Calculated properties

Q: What does DFT (PBEsol) give for ordered In$_{0.25}$Ga$_{0.75}$P (Pmm2)?
A: The ΔH$_{f}$ is -0.34 eV/atom.

Task: estimate the DFT (PBEsol) result for CsRb$_{2}$ReO$_{4}$ (I$\bar{4}$).
Answer: ΔH$_{f}$ -1.67 eV/atom

Q: What does optB88-vdW give for Tl$_{3}$InP$_{2}$Bi$_{2}$ (C2) (remark: doubtful: it includes the strain energy of another functional's geometry)?
A: The ΔH$_{f}$ is 0.20 eV/atom.

Task: estimate the DFT (PBEsol) result for Rb2CaMgSb2 (P-4m2).
Answer: ΔH$_{f}$ -0.69 eV/atom

Task: estimate the DFT (PBEsol) result for Rb$_{2}$MnBr$_{4}$ (I4/mmm) (remark: not the ground state).
Answer: ΔH$_{f}$ -1.44 eV/atom

Task: estimate the hybrid DFT (HSE06) result for YBO$_{2}$Se (Cmc2$_{1}$).
Answer: ΔH$_{f}$ -2.66 eV/atom

Task: estimate the SCAN result for YCu$_{3}$Ga$_{2}$ (Cmmm) (remark: doubtful: it includes the strain energy of another functional's geometry).
Answer: ΔH$_{f}$ -0.47 eV/atom

Q: What does DFT (r2SCAN) give for Ge2Si (Imma)?
A: The ΔH$_{f}$ is 0.01 eV/atom.

Task: estimate the SevenNet-l3i5 (machine-learned potential) result for B2CTe (I-42d) (remark: doubtful: it relaxed to a cell whose proportions differ from the given one's by over 8%).
Answer: ΔH$_{f}$ 0.33 eV/atom

Task: estimate the DFT (PBEsol) result for ZrS (P$\bar{6}$2m).
Answer: ΔH$_{f}$ -1.51 eV/atom

Task: estimate the optB86b-vdW result for Ta$_{5}$Rh (P4/mmm).
Answer: ΔH$_{f}$ -0.19 eV/atom

Q: What does optB86b-vdW give for Cd$_{2}$Mg$_{5}$O$_{7}$ (R3m) (remark: doubtful: it includes the strain energy of another functional's geometry)?
A: The ΔH$_{f}$ is -2.31 eV/atom.

Q: What does PET-OMAD-S (machine-learned potential) give for Hf$_{2}$AuB$_{2}$ (Cmmm)?
A: The ΔH$_{f}$ is -0.81 eV/atom.

Q: What does hybrid DFT (HSE06) give for LiMgIrSn (F$\bar{4}$3m)?
A: The ΔH$_{f}$ is -0.52 eV/atom.

Task: estimate the PET-OMAD-S (machine-learned potential) result for PbSiS2Se2 (#5).
Answer: ΔH$_{f}$ -0.27 eV/atom

Task: estimate the DFT (PBEsol) result for NiPSe (Pmn21).
Answer: ΔH$_{f}$ -0.37 eV/atom